Calculated properties

LiY₂Sb₄ [P4̄m2, tetragonal], at the lattice parameters of Y₂ZnSb₄ | optPBE-vdW | density of states within about 0.2 eV of the Fermi level 0.400 states/eV per atom
cubic AlSb, (111) in-plane biaxial strain of +1% | HSEsol | calculated smallest direct gap 1.913 eV; vs experiment: unstrained AlSb (zincblende, F-43m): smallest direct gap 2.22 eV (298 K, electroreflectance)
Al₃CuY₂ [Cm, monoclinic] | HSE12s | volume 20.5 Å³ per atom
InAuZr [P6₃mc, hexagonal] | RPA@r2SCAN | formation energy -0.48 eV per atom
Fe₃ZnY₂ [R3̄m, rhombohedral] | HSE06 | calculated band gap 0.00 eV
Mo₂AgLaO₈ [I4̄, tetragonal] | HSE06 | volume 14.2 Å³ per atom
AgCu [Pmmn, orthorhombic] | LDA | transverse speed of sound in a polycrystal 1.874 km/s | elastic Debye temperature 263.7 K
ordered InSBr₀.₅I₀.₅ [Cm, monoclinic] | HSE06+D3 | calculated band gap 2.64 eV
CoZn₆MnN₂ [I4/mmm, tetragonal] | LDA (remark: doubtful: it includes the strain energy of another functional's geometry) | energy of mixing from Zn3CoN and MnZn3N in the P4/mmm structure -21.54 meV/atom
L12 Co₃Ta, (001) in-plane biaxial strain of -0.75% | EAM (force field) | lowest optical phonon at the zone centre (negative if imaginary) 155.9 cm⁻¹
Hg₃SbS₄ [P4̄3m, cubic] | HSE06 | calculated band gap 0.00 eV
AlV₂ [Cmcm, orthorhombic], P = 9 GPa | r2SCAN | lowest optical phonon at the zone centre (negative if imaginary) 172.5 cm⁻¹
MgCdSe2 [P-4m2] | r2SCAN | volume 27.5 Å³ per atom
Cu2HgGeSTe2Se [Cm] | r2SCAN | volume 25.0 Å³ per atom
InLi₂CaS₄ [I4̄2m, tetragonal] | r2SCAN | density 2.919 g/cm³ | mean distance to the nearest neighbour 2.497 Å | lattice constant a 6.611 Å | lattice constant c 7.731 Å | mean distance from the Li site to its 4 nearest neighbours 2.443 Å
W₂Sr₂BaO₉ [R3m, rhombohedral] | r2SCAN | density 7.323 g/cm³ | mean distance to the nearest neighbour 2.062 Å | lattice constant a 5.616 Å | lattice constant c 20.53 Å | mean distance from Ba to its 12 nearest neighbours 2.848 Å | mean distance from Sr to its 12 nearest neighbours 2.804 Å
AlIn₂Hf [I4̄m2, tetragonal] | PET-OMat-S (machine-learned potential) | lowest optical phonon at the zone centre (negative if imaginary) 72.21 cm⁻¹
Zn₂MgSSe₂ [I4̄m2, tetragonal] | PBEsol+D3(BJ) | calculated smallest direct gap 1.950 eV
In₃ScTe₆ [R3, rhombohedral] | r2SCAN | density 5.938 g/cm³ | mean distance to the nearest neighbour 2.916 Å | lattice constant a 7.458 Å | lattice constant c 20.11 Å | mean distance from the Te site to its 4 nearest neighbours 2.982 Å
Mg2Zn3O5 [Cm] | MACE-MPA-0 (machine-learned potential) | shear modulus (Hill average) 44.03 GPa | Young's modulus (Hill average) 118.1 GPa | Poisson's ratio (Hill average) 0.341 | longitudinal speed of sound in a polycrystal 6.454 km/s | transverse speed of sound in a polycrystal 3.170 km/s | elastic Debye temperature 459.0 K
Al₂Fe₇ [P3̄m1, trigonal], (0001) in-plane biaxial strain of +2.4% | optB88-vdW | density of states within about 0.2 eV of the Fermi level 0.780 states/eV per atom | spin polarisation near the Fermi level -23.84 % | largest spin moment on one atom 2.399 μB
MnFe2Si3 [Cmmm], on the lattice of MnFe2Ge3 | PBEsol (remark: without LO-TO splitting) | highest zone-center phonon 380 cm⁻¹
ordered InP₀.₂Sb₀.₈ [R3m, rhombohedral], (0001) in-plane biaxial strain of +1.5% | MACE-MPA-0 (machine-learned potential) | volume 34.7 Å³ per atom
Au₅W [Cmmm, orthorhombic] | r2SCAN+rVV10 | volume 17.0 Å³ per atom